DFT results

compound, case, method, remark, Arrhenius activation energy of the reaction from the adsorbed state at 250 °C [eV], log10 of the forward rate constant from the adsorbed state (s⁻¹) at 250 °C, log10 of the reverse rate constant in s⁻¹ at 250 °C, "log₁₀ of the forward reaction rate per surface site (s⁻¹) at 250 °C, back reaction ignored"
clean tungsten (110) surface, "reaction HfCl4 → HfCl3* + Cl* at a full inhibitor layer of trimethoxy(phenyl)silane (bound by SiPh(OMe)3 → SiC9H13O3* + ½ H2; 1.3 per nm²), less one molecule per cell,, 1.48 nm² surface unit cell, gas-phase pressure of 10 Pa", transition-state theory on rev-vdW-DF2//r²SCAN+rVV10, not checked against measurements; with estimated vibrations, 0.11, 12.1, 11.7, 4.1